Simulation summary

| Compound | System | Theory | Remark | Result |
|---|---|---|---|---|
| α-cristobalite SiO2(101) with a single-silanol surface concentration of 4.9 × 10¹⁴ cm⁻² | reaction O-H* + Ta(NtBu)(NEtMe)3 → O-Ta(NtBu)(NEtMe)2* + HNEtMe (first ligand exchange), 1.63 nm² cell | HSE06-D3(BJ)//r²SCAN+rVV10 with a ωB97M-V cluster correction | r2SCAN+rVV10 missed its lab check on barriers; no saddle was found; the barrier from the intact adsorbed state is unknown | overall barrier (largest rise from any state to a later one, desorption included) 0.48 eV |
| outward nitrogen transport at the (10-11)-oriented ruthenium surface | the most weakly bound atom of an adsorbed layer of 10.6 N atoms/nm² (7 per cell), with the others left on the surface, from its most stable site up to 2.15 Å deep to that on the surface | r²SCAN+rVV10 on rescaled rev-vdW-DF2 geometries | not checked against measurements; the highest saddle may be that of a move along the surface | overall barrier (without zero-point energy) 1.28 eV |
| pristine monoclinic HfO2(-111) | etch step *OH + *OH → *O + H2O(g) (H2O forming from OH and a neighbouring OH; once the site has reacted with 2 HF), 1.31 nm² cell | rev-vdW-DF2//r²SCAN+rVV10 | not checked against measurements; a better way to the gas may need less; a higher saddle may lie on the way; other bonds change too; the initial surface may have a lower form; the reference surface relaxed to a lower form; the saddle covers only a later part of the step | overall barrier (largest rise from any state to a later one, desorption included) 2.82 eV |
| fluorine ingress at the stepped (211) face of iridium | the most weakly bound atom of an adsorbed layer of 9.6 F atoms/nm² (7 per cell), with the others left on the surface, from its most stable site up to 2.15 Å deep to that 2.15 to 4.3 Å deep | rev-vdW-DF2 | not checked against measurements; metastable, as a structure with a displaced host atom lies over 1 eV lower; a lower minimum on the outer side makes the barrier from there higher; the saddle leads to a state with a displaced host atom | overall barrier (without zero-point energy) 0.89 eV; zero-point correction to the barrier -0.03 eV; rate prefactor (300 °C) 8.6e+12 s⁻¹ |
| α-Al2O3(0001) bearing 15.3 bridging OH per nm² (hydroxylated) | reaction O-H* + Al2Cl6 → O-Al2Cl5* + HCl (first ligand exchange), 1.37 nm² cell | HSE06-D3(BJ)//r²SCAN+rVV10 | r2SCAN+rVV10 missed its lab check on barriers; a barrierless path may exist; a higher saddle may lie on the way; other bonds change too; the path ends above the lowest product, and the step's own rise may be far lower | overall barrier (largest rise from any state to a later one, desorption included) 1.28 eV |
| outward nitrogen transport at the (111)-oriented molybdenum surface | the most weakly bound atom of an adsorbed layer of 5.8 N atoms/nm² (3 per cell), with the others left on the surface, from its most stable site 2.15 to 4.3 Å deep to that up to 2.15 Å deep | rev-vdW-DF2 | not checked against measurements | overall barrier (without zero-point energy) 1.27 eV; zero-point correction to the barrier -0.03 eV; rate prefactor (300 °C) 7.2e+12 s⁻¹ |
| N diffusing outward at the Co(0001) surface in the ferromagnetic state | the most weakly bound atom of an adsorbed layer of 10.5 N atoms/nm² (5 per cell), with the others left on the surface, from its most stable site 2.15 to 4.3 Å deep to that up to 2.15 Å deep | RPBE on rescaled rev-vdW-DF2 geometries | not checked against measurements | overall barrier (without zero-point energy) 1.18 eV |
| outward diffusion of H at the Si/Ti-terminated C54-TiSi2(131) surface | axes a < b < c, the most weakly bound atom of an adsorbed layer of 9.5 H atoms/nm² (7 per cell), with the others left on the surface, from its most stable site up to 2.15 Å deep to that on the surface | r²SCAN+rVV10 on rescaled rev-vdW-DF2 geometries | not checked against measurements | overall barrier (without zero-point energy) 0.20 eV |
| InF3 (01-12) | ligand transfer F* + SiHCl(CH3)2 → Cl* + SiHF(CH3)2, which hands Cl to a top In atom (originally bonded to 6 F), 1.17 nm² cell | HSE06-D3(BJ)//r²SCAN+rVV10 | r2SCAN+rVV10 missed its lab check on barriers; a more strongly bound state lies off this path | overall barrier (largest rise from any state to a later one, desorption included) 0.48 eV |
| (111) crystal plane of beta-phase PbF2, as a surface | ligand transfer F* + SiHCl(CH3)2 → Cl* + SiHF(CH3)2, which hands Cl to a top Pb atom (originally bonded to 7 F), 1.35 nm² cell | ωB97M-V//r²SCAN+rVV10 | r2SCAN+rVV10 missed its lab check on barriers; a more strongly bound state lies off this path | overall barrier (largest rise from any state to a later one, desorption included) 0.49 eV |